amorphous Si₃N₄ with 4.3×10¹⁴ cm⁻² NH₂ and 4.3×10¹⁴ cm⁻² NH, reaction [C2H2N3]* + MoO2Cl2 → Cl* + [C2H2N3]MoO2Cl at a full inhibitor layer of 1,2,4-triazole (bound by triazole + NH2* → C2H2N3* + NH3; 3.4 per nm²), supercell area of 1.16 nm²; HSE06-D3(BJ)//r2SCAN+rVV10 (remark: not checked against measurements; its edge-sharing tetrahedra may be unusually reactive; one patch of a glass that a learned potential made; the slab has a lower form); reaction energy from the separated reactants to the adsorbed products -0.74 eV; ΔE_rxn (separated reactants → separated products) 0.38 eV
cyclo[CH(SiI₂)CHCHCHCH](ads) → C5H5(ads) + SiI₂(ads) over Si-terminated NbSi₂ (101̄2); harmonic transition-state theory on optB88-vdW//rev-vdW-DF2 (remark: the same calculation in rev-vdW-DF2 missed its lab check on barriers; a bond is so stretched that an adsorbate may be little more than its pieces; further bonds break past the saddle); log10 kf(200 °C) in s⁻¹ 3.4; log10 kf(300 °C) in s⁻¹ 5.3; log10 kf(400 °C) in s⁻¹ 6.6